Simulation summary

compound  system  theory  remark  bulk-to-segregation-site energy difference for the solute, substitutional in bulk RuAl as reference (negative = exothermic segregation) [eV]
RuAl (CsCl prototype), Σ5 (310)[001] symmetric tilt GB, Al on Ru site  substituting on the most compressed Ru site, one antisite atom per 0.84 nm²  r²SCAN  not checked against measurements  0.93